HISS predicts that oxygen vacancy with 2 incorporated hydrogen atoms near the interface of amorphous HfO2 on amorphous Al2O3 (at a depth of 0.1 Å in amorphous Al2O3 from interface 1) (remark: one site in one model; a metastable level in HSE06; the passivant doesn't stay bonded at the defect; a nearby site is lower; a lower state of another sort isn't counted; the same calculation in HSE06 missed its lab check) has an ε(+3/+2) − E_VBM, a-HfO2 of 1.16 eV.
DFT-HSE06 predicts that an O interstitial near the HfO2/GaN(0001) interface (5.4 Å into the GaN from interface 2, the N face, (000-1), of GaN against HfO2, bonded to 4 Ga at charge +2, bonded to 2 Ga + 1 N at charge 0) (remark: one site in one model; a metastable level; includes a wider rearrangement of the stack; the defect moves or rebonds away from this site; this method missed its lab check) has an ε(+1/0) − E_VBM, a-HfO2 of 1.94 eV and a (+1/0) charge transition level below the CBM of amorphous HfO2 of 3.62 eV.
DFT-HSE06 gives O-deficient site (V_O) with added F close to the a-HfO2/a-SiO2 interface (at a depth of 2.7 Å in amorphous HfO2 from interface 1) (remark: one site in one model; a metastable level; the glass itself may hold the carrier; includes a wider rearrangement of the stack; this method missed its lab check) an ε(0/-1) − E_VBM, a-HfO2 of 4.72 eV.